DFT results

r²SCAN with HSE06 band edges run on ZrSiO4 (I41/amd), interstitial Ag (remark: a lower state may be missing; the carriers may be the host's own; such peaks were too low in GaN) finished: vertical emission energy for radiative electron capture by the +2 state = 3.88 eV
r²SCAN with HSE06 band edges run on ordered Mg₀.₅Zn₀.₅O (Pmc2₁, #26), W dopant on a Zn site, chemically ordered alloy (remark: an unsure finite-size correction; such peaks were too low in GaN) finished: photoluminescence peak energy for radiative recombination of a valence-band hole with the defect in charge state +2 = 0.89 eV